Calculated properties

IrMoO4 in Cmmm (at 20 GPa) was studied in PBEsol+U (remark: not the ground state), where its net magnetic moment equals 0.2 μB/atom.
RuTiV2O8 in Imm2 was studied in DFT (LDA), where its formation energy equals -2.6 eV/atom.
D022 Al$_{3}$Ta was studied in DFT (PBEsol), where its lattice constant a equals 3.829 Å, its lattice constant c equals 8.502 Å, its density equals 6.978 g/cm³, its mean distance to the nearest neighbour equals 2.707 Å, its shortest distance from Al to its first shell of neighbours equals 2.707 Å and its longest distance from Al to its first shell of neighbours equals 2.861 Å. When Al3Ta (I4/mmm) is measured, a = 5.433 Å (D0_22, enlarged cell, a is sqrt2 times conventional) and the density is 7.02 g/cm³ (given as specific gravity).
AsGa$_{2}$P in P3m1, No. 156 (at 4.5 GPa) was studied in DFT (PBE) (remark: without LO-TO splitting), where its highest zone-center phonon frequency equals 370 cm-1.
Within PET-OMat-S+D3(BJ) (machine-learned potential), GaInS$_{2}$ in P$\bar{3}$m1, No. 164 is found to have a bulk modulus of 33 GPa.
ZnGe2SnO5 in P3m1 was studied in rev-vdW-DF2, where its density equals 5.053 g/cm³, its mean distance to the nearest neighbour equals 2.034 Å, its lattice constant a equals 3.207 Å, its lattice constant c equals 15.10 Å and its mean distance from the Zn site to its 3 nearest neighbours equals 1.854 Å.
HfS2 in P-3m1 (on the lattice of HfSe2) was studied in PBE+D3(BJ), where its shear modulus (Hill average) equals 18.11 GPa, its Young's modulus (Hill average) equals 40.68 GPa, its elastic constant C11 equals 114.7 GPa, its elastic constant C12 equals 13.83 GPa and its elastic constant C13 equals -2.32 GPa.
MgN$_{2}$Sn in P3m1, No. 156 (-1.6% biaxial strain in the (11-20) plane) was studied in MACE-MPA-0 (machine-learned potential), where its energy relative to the unstrained cell equals 4.334 meV/atom and its mean in-plane stress, positive in tension equals -2.964 GPa.